Simulation summary

hybrid DFT (HSE06) run on Y2Ge3N4O3, (100)-oriented slab, about 8 Å thick, orientation given in the ordered crystal's axes, with antimony in place of the outermost nitrogen finished: calculated energy gap = 0.69 eV
MS0 run on MnFeSi4 [P4/mmm], lead on the silicon site (Pb_Si) (next to 4 Mn and 1 Si), 1 out of 36 (remark: doubtful: it includes the strain energy of another functional's geometry) finished: energy of substitution = 2.83 eV
PET-OMAD-S (machine-learned potential) run on Ca2GaGeAs [P21/m], antimony on the germanium site (Sb_Ge), 1 out of 6 finished: energy of substitution = -0.62 eV
TASK run on Cu4P3Se4 [P-1], arsenic on the phosphorus site (As_P) (site 2 of 3), 1 out of 12 finished: calculated maximum bandgap in the neighbourhood of the Fermi energy = 1.358 eV, calculated occupied-unoccupied gap = 1.358 eV
DFT (r2SCAN) run on Y6Co3Pd2AuC3 [C2/m] finished: formation energy from the elements = -0.62 eV atom⁻¹
DFT (r2SCAN) run on SrRhO6I [P312], neutral interstitial fluorine atom (F_i), 27 atoms per supercell finished: maximum atomic displacement in the host lattice = 0.498 Å
DFT (r2SCAN) run on UAu2 [P6/mmm], (10-10) surface, thickness t = 4.1 Å (remark: not the ground state) finished: magnetic moment per atom = 1.31 Bohr magnetons per atom
MACE-MPA-0 (machine-learned potential) run on MnIr3Al2 [P-3m1], (10-10) surface, 11.0 Å film finished: surface energy per unit area = 2.31 J m⁻²
SevenNet-l3i5+D3(BJ) (machine-learned potential) run on Li2GeSO2 [Cc] (remark: doubtful: it includes the strain energy of another functional's geometry) finished: formation energy from the elements = -1.57 eV atom⁻¹
hybrid DFT (HSE06) run on Sc2Mn3Fe [P63/mmc], neutral Sc-on-Fe antisite, 36-atom cell finished: density of states within about 0.4 eV of the Fermi energy = 0.612 states/eV per atom, spin polarization around the Fermi energy = -50.29 %, total magnetization of the cell = 58.9 Bohr magnetons, maximum spin magnetic moment on a single atom = 3.459 Bohr magnetons
DFT (r2SCAN) run on ScAgH4Cr2O10 [P-1], molybdenum on the chromium site (Mo_Cr), 1 out of 6 finished: cell parameter a = 5.626 Å, unit-cell edge length b = 6.092 Å, unit-cell edge length c = 7.297 Å, mean dopant-site bond length (CN = 4) = 1.770 Å, atomic volume change ΔΩ/Ω_0 = 1.580 %
DFT (r2SCAN) run on orthorhombic-II hafnium dioxide, (010) surface, thickness t = 6.6 Å finished: E_vac − E_VBM = 8.21 eV
MACE-MPA-0 (machine-learned potential) run on PdGeS [Pca21], neutral vacancy on the sulfur sublattice (V_S), 24-atom cell, chemical potentials of the pure elements finished: ΔE_f = 1.50 eV
hybrid DFT (HSE06) run on BaCu [R-3m], neutral vacancy on the barium sublattice (V_Ba), 28 atoms per supercell (remark: doubtful: the average over energy may be far from the value at the Fermi level itself, and can even change the other way) finished: density of states within about 0.4 eV of the Fermi energy = 0.629 states/eV per atom
SevenNet-l3i5 (machine-learned potential) run on Fe12B5Si [Immm], neutral B-on-Fe antisite (3-fold site), 36-atom cell, from the pure elements finished: ΔE_f = 1.38 eV
hybrid DFT (HSE06) run on UV2O6 [P-31m], (11-20) surface, thickness t = 7.4 Å finished: maximum spin magnetic moment on a single atom = 1.418 Bohr magnetons
MACE-MPA-0 (machine-learned potential) run on Pd4P [I41/a] finished: bulk modulus = 144 GPa; vs experimental value: Pd4P (amorphous): bulk modulus = 160 GPa
HISS+SOC run on TaNb2C3 [P4/nmm], (100) surface, thickness t = 6.3 Å finished: work function Φ = 4.18 eV
BLYP run on PdAuIn2 [P-3m1], (10-10) surface, thickness t = 3.6 Å finished: work function Φ = 3.61 eV
hybrid DFT (HSE06) run on Nb2Rh2InSb [I-42d], neutral vacancy on the niobium sublattice (V_Nb), 24 atoms per supercell finished: calculated maximum bandgap in the neighbourhood of the Fermi energy = 0.389 eV, calculated occupied-unoccupied gap = 0.000 eV
DFT (r2SCAN) run on IrCuAl2 [Fm-3m], neutral antisite copper on the aluminum sublattice (Cu_Al), 32-atom cell, chemical potentials of the pure elements finished: ΔE_f = 0.96 eV
hybrid DFT (HSE06) run on Pb5SnSe3Te3 [Cm], neutral antisite tin on the tellurium sublattice (Sn_Te) (site 1 of 3), 36 atoms per supercell finished: calculated occupied-unoccupied gap = 0.000 eV
hybrid DFT (HSE06) run on Pt6Al7InSi [P1] finished: density of states within about 0.4 eV of the Fermi energy = 0.155 states/eV per atom, mixing energy relative to Pt6In8Si and Pt6Al8Si in the R-3 structure = 18.82 meV/atom
r²SCAN+rVV10 run on monoclinic FeAsO4 [P21/c], Ni substituting for Fe, 1 in 8 (remark: not the ground state; doubtful: it includes the strain energy of another functional's geometry) finished: energy of substitution = 2.40 eV